Simulation summary

Within SCAN+rVV10, K3InNb2O8 [P-3m1, No. 164] is found to have a hole effective mass (harmonic mean over directions) of 2.431 m0.
AuInTe2 [P1, No. 1] was studied in optB88-vdW, where its hole effective mass (harmonic mean over directions) equals 0.963 m0.
Within TASK, Ti2GeO6 [P-31m] is found to have a hole effective mass (harmonic mean over directions) of 1.050 m0.
ZrSi2O6 [P-31m, No. 162] was studied in OFR2, where its hole effective mass (harmonic mean over directions) equals 1.686 m0.
Within HSE03, Ba4Hg2BiAsSb2 [Pm, No. 6] (remark: doubtful) is found to have a hole effective mass (harmonic mean over directions) of 0.304 m0.
CsRbLi2Cl4 [Amm2, No. 38] was studied in DFT-PBEsol (remark: doubtful), where its hole effective mass (harmonic mean over directions) equals 1.508 m0.
Within DFT (r2SCAN), Be2Zn2Te3Se [Pm] is found to have a hole effective mass (harmonic mean over directions) of 0.358 m0, a maximum phonon frequency at Γ (simulation cell) of 480.2 cm⁻¹ and a ΔH_mix relative to BeZnTe2 (Pmc21) and BeZnSe2 (Pmc21) of 30.85 meV per atom.
Within DFT (r2SCAN), NaLi2VS2Se2 [Cmm2] (remark: doubtful) is found to have a hole effective mass (harmonic mean over directions) of 2.865 m0.
HfTiN2S [I4mm, No. 107] was studied in AM05, where its hole effective mass (harmonic mean over directions) equals 0.460 m0, its G_H equals 21.84 GPa, its Young's modulus (Voigt–Reuss–Hill average) equals 62.18 GPa, its elastic tensor component C11 equals 175.4 GPa and its elastic tensor component C12 equals 119.2 GPa.
Within DFT (r2SCAN), Ba3Pb2SnS6 [C2, No. 5] (remark: doubtful) is found to have a hole effective mass (harmonic mean over directions) of 1.020 m0.
Within mTASK, Cs2Ag3H5 [C2/m, No. 12] is found to have a hole effective mass (harmonic mean over directions) of 1.400 m0.
Within DFT (LDA), CsScCdF6 [P312, No. 149] (remark: doubtful) is found to have a hole effective mass (harmonic mean over directions) of 6.264 m0.
Within r2SCAN+D3(BJ), ScFBrI [R3m] (remark: doubtful) is found to have a hole effective mass (harmonic mean over directions) of 0.603 m0.
NaAl2BiO6 [R3, No. 146] was studied in DFT (r2SCAN) (remark: doubtful), where its hole effective mass (harmonic mean over directions) equals 2.932 m0.
Within DFT (r2SCAN), BeHg4Te5 [I-4] (remark: doubtful: the gap is so narrow that the bands may be inverted) is found to have a hole effective mass (harmonic mean over directions) of 0.068 m0.
Within DFT (LDA), LaYTl2TeS3 [Pm, No. 6] is found to have a hole effective mass (harmonic mean over directions) of 0.435 m0.